[HSE] O vacancy near the amorphous SiO2/β-Ga2O3(-201) interface, 3.0 Å into β-Ga2O3 from interface 2, site bonded to 4 Ga (remark: one site in one model; shallow levels aren't counted; includes a wider rearrangement of the stack): stable charge with the Fermi level at the VBM of β-Ga2O3 = 2 e, stable charge with the Fermi level at the CBM of β-Ga2O3 = 0.00 e
[r²SCAN] O vacancy near the amorphous Al2O3/β-Ga2O3(-201) interface, d = 1.1 Å from interface 1 into a-Al2O3, local coordination 3 × Al (remark: one site in one model; shallow levels aren't counted; a lower structure may be missing): stable charge with the Fermi level at the VBM of β-Ga2O3 = 2 e, stable charge with the Fermi level at the CBM of β-Ga2O3 = 0.00 e